First-principles data

Si3H8 adsorbed on Si-terminated ZrSi2(021) (axes c < a < b) by detailed balance with unit sticking on rev-vdW-DF2 (remark: this method missed its lab check on binding energies; a pose with a barely broken bond is lower; some starts fell apart, so it may be short-lived) -> log10 of the desorption rate constant in s⁻¹ (200 °C) 9.8, log10 of the desorption rate constant in s⁻¹ (300 °C) 11.1, log10 of the desorption rate constant in s⁻¹ (400 °C) 12.0
beta-Si₃N₄ (#176), complex formed by a vacancy on the nitrogen sublattice and a substitutional germanium impurity at the silicon site (V_N–Ge_Si), N site surrounded by 3 Si atoms averaging 1.73 Å away, m_tot(q = +3) = 0 μB, m_tot(q = +2) = 1 μB by r2SCAN (remark: one charge is never the lowest (negative U); one charge would lose its carrier to a band) -> mass-weighted displacement ΔQ between the charge states (+3/+2) 6.44 amu^½ Å, largest displacement of an atom between the charge states (+3/+2) 0.72 Å
corundum-type Ga₂O₃, substitutional aluminum impurity at the gallium site (Al_Ga) by DD-RSH-CAM (remark: a charge may not be stable) -> emission width at 300 K (electron capture at charge +1) 0.81 eV
AlH(CH3)F adsorbed on Al-terminated γ-TiAl(110) by optB88-vdW//rev-vdW-DF2 (remark: the same calculation in rev-vdW-DF2 missed its lab check) -> adsorption energy (negative if bound) -1.81 eV, formation energy (against Al(s), CH4(g), HF(g) and H2(g)) -2.32 eV
Cl-covered CoSi₂(110) surface with Co/Si termination (atomic Cl adlayer), simulation cell of 1.21 nm² in the surface plane by harmonic free energies on rev-vdW-DF2 (remark: not checked against measurements; rough, and ignores reactions) -> equilibrium coverage (200 °C, under 10 Pa of Cl2) 9.9 per nm², equilibrium coverage (300 °C, under 10 Pa of Cl2) 9.9 per nm², equilibrium coverage (400 °C, under 10 Pa of Cl2) 9.9 per nm²
shorted Hf₀.₅Zr₀.₅O₂-based FeCAP (Pca21 phase, (001) orientation) with Mo(001) electrodes, 8 cation layers, ordered cation arrangement, mismatch taken up by straining the bcc Mo, abrupt interfaces, no domain walls, P = 0 taken at cubic fluorite by r2SCAN+rVV10 (remark: the same calculation in HSE06 missed its lab check; the electrode is strained by up to 5.6%) -> electron barrier (interface that the polarization points away from) 1.49 eV, electron barrier (interface that the polarization points toward) 1.76 eV, hole barrier (interface that the polarization points away from) 3.12 eV, hole barrier (interface that the polarization points toward) 2.84 eV
amorphous MoO₃ with an OH density of 4.1 nm⁻², as a model of native Mo oxide, reaction O-H* + Mo(NMe2)4 → O-Mo(NMe2)3* + HNMe2 (Mo(NMe2)4 = tetrakis(dimethylamido)molybdenum), lateral cell area: 1.46 nm² by r2SCAN+rVV10 (remark: this method missed its lab check on barriers; a higher saddle may lie on the way; a structure isn't fully relaxed; an unconfirmed saddle; one patch of a glass that a learned potential made) -> activation barrier (from the adsorbed state) 1.02 eV, transition-state energy (relative to the separated reactants) -2.53 eV
gaseous SiH2ClBr, name: bromochlorosilane by ωB97X-D3(BJ) -> Hirshfeld charge on the Si atom 0.32 e, Hirshfeld charge on each H atom -0.06 e, Hirshfeld charge on the Cl atom -0.11 e, Hirshfeld charge on the Br atom -0.10 e